DFT results

compound	system	method	remark	result
TiN(111), with a full layer of O in the places of the next N, and H on one O in three, carrying the product of O-H* + CoCp(CO)2 → O-Co(CO)2* + CpH	reaction Co(CO)2* + H2 → CoH(CO)2* + H* (with that H on an atom that held the fragment), 0.93 nm² cell	optB88-vdW//r2SCAN+rVV10	not checked against measurements; the precursor's own reaction is doubtful	transition-state energy relative to the separated reactants 0.41 eV; reaction energy from the separated reactants to the adsorbed products 0.38 eV
clean W(110)	reaction [C4H9S]* + W(CO)6 → [C4H9S]W(CO)5* + CO at a full inhibitor layer of butanethiol (bound by BuSH → C4H9S* + ½ H2; 6.1 per nm²), 1.48 nm² cell	rev-vdW-DF2//r2SCAN+rVV10	not checked against measurements; a higher saddle may lie on the way; from a constrained structure, not a true saddle; the true top may be higher	transition-state energy relative to the separated reactants 3.32 eV; energy barrier with respect to the adsorbed state 3.61 eV
amorphous HfO2 with 6.7 OH/nm²	reaction [C2H5O]* + Hf(NEtMe)4 → NEtMe* + [C2H5O]Hf(NEtMe)3 (Hf(NEtMe)4 = tetrakis(ethylmethylamido)hafnium) at a full inhibitor layer of ethanol (bound by EtOH + OH* → C2H5O* + H2O; 5.9 per nm²), 1.19 nm² cell	r2SCAN+rVV10	not checked against measurements; from a constrained structure, not a true saddle; one patch of a glass that a learned potential made	transition-state energy relative to the separated reactants 1.95 eV
clean Ru(0001)	reaction TiBr4 → TiBr3* + Br* at a full inhibitor layer of aniline (bound by aniline → C6H6N* + ½ H2; 1.9 per nm²), less one molecule per cell,, 1.57 nm² cell	rev-vdW-DF2//r2SCAN+rVV10	not checked against measurements; from a constrained structure, not a true saddle	transition-state energy relative to the separated reactants -3.54 eV; change in transition-state energy on inhibition, inhibited minus uninhibited, most favourable site on each surface 0.20 eV
bare Cu(111)	reaction [C2H3O2]* + HfCp(OMe)3 → OMe* + [C2H3O2]Hf(C5H5)(OMe)2* (HfCp(OMe)3 = (cyclopentadienyl)trimethoxohafnium) at a full inhibitor layer of acetic acid (bound by AcOH → C2H3O2* + ½ H2; 6.7 per nm²), 1.48 nm² cell	r2SCAN+rVV10	not checked against measurements; a higher saddle may lie on the way; a surface atom is drawn up, over an unknown barrier; from a constrained structure, not a true saddle	transition-state energy relative to the separated reactants 1.89 eV; energy barrier with respect to the adsorbed state 2.40 eV
amorphous SiO2 with 4.1 OH per nm²	reaction O-[C3H9Si]* + Cu(dmap)2 → O-Cu(dmap)* + [C3H9Si]dmap (Cu(dmap)2 = bis(1-dimethylamino-2-propoxo)copper) at a full inhibitor layer of (dimethylamino)trimethylsilane (bound by SiMe3(NMe2) + H* → SiC3H9* + C2H7N; 2.8 per nm²), less one molecule per cell,, 1.45 nm² cell	ωB97M-V//r2SCAN+rVV10	not checked against measurements; an unconfirmed saddle; one patch of a glass that a learned potential made; the slab has a lower form	transition-state energy relative to the separated reactants 0.64 eV; energy barrier with respect to the adsorbed state 1.89 eV